monoclinic double perovskite Sr2CaMoO6, point defect H_i by r2SCAN with HSE06 band edges (remark: further charges may be stable) => emission width at 300 K (hole capture at charge 0) 0.65 eV
kesterite-type Ag2ZnGeS4, vanadium on the zinc site by r2SCAN with HSE06 band edges => emission width at 300 K (hole capture at charge 0) 0.31 eV
Al2AsP (P-4m2), point defect V_Al by r2SCAN with HSE06 band edges (remark: further charges may be stable) => emission width at 300 K (electron capture at charge 0) 0.28 eV
CaMg(AsO4)F (C2/c), point defect N_O, Wyckoff site 8f, x = 0.11, y = 0.22, z = 0.62 by r2SCAN with HSE06 band edges => emission width at 300 K (electron capture at charge 0) 0.78 eV
beta-Si3N4, point defect Ti_Si by r2SCAN with HSE06 band edges => emission width at 300 K (hole capture at charge -1) 0.67 eV
double perovskite Sr2ScSbO6 (P2_1/c), point defect Co_Sc by r2SCAN with HSE06 band edges (remark: further charges may be stable) => emission width at 300 K (electron capture at charge 0) 0.59 eV
γ-Ca2SiO4, point defect Li_Ca, at (0, 0, 0), Wyckoff 4a by r2SCAN with HSE06 band edges (remark: further charges may be stable) => emission width at 300 K (electron capture at charge 0) 0.74 eV
PdF4 (Fdd2), point defect Pd_i by r2SCAN with HSE06 band edges (remark: further charges may be stable) => emission width at 300 K (electron capture at charge +2) 0.25 eV
hexagonal tungsten bronze-type AlF3, point defect Ge_Al, Wyckoff 8d, x = 0.25, y = 0.25, z = 0 by r2SCAN with HSE06 band edges => emission width at 300 K (hole capture at charge 0) 1.09 eV
monoclinic Ga2S3 (Cc), S vacancy, site 4a at 0.2 0.09 0.63 by r2SCAN with HSE06 band edges => emission width at 300 K (electron capture at charge +2) 0.61 eV
MgGe2O5 (P-1), Ge on Mg's site by r2SCAN with HSE06 band edges (remark: further charges may be stable) => emission width at 300 K (hole capture at charge 0) 0.72 eV
alpha-As2Se3, point defect Ru_i by HSE06 hybrid DFT => emission width at 300 K (electron capture at charge +2) 0.24 eV